DFT results

rutile titania [P42/mnm], Pd substituting for Ti, charge +2, spin 1, about Cs symmetry, nucleus: Ti with 6 O at 1.82 to 2.18 Å, 2.18 Å from the atom with the most spin, mean of 2 alike by hybrid DFT (HSE06) (remark: hardly checked against measurements for such a metal; a lower, rearranged state exists) -> principal titanium-47 hyperfine parameter closest to zero 1.07 MHz, principal value of A(⁴⁷Ti) with the second-largest magnitude 1.19 MHz, ⁴⁷Ti hyperfine matrix eigenvalue with the largest absolute value 1.22 MHz, core-polarization (CP) term of the ⁴⁷Ti contact hyperfine interaction -0.41 MHz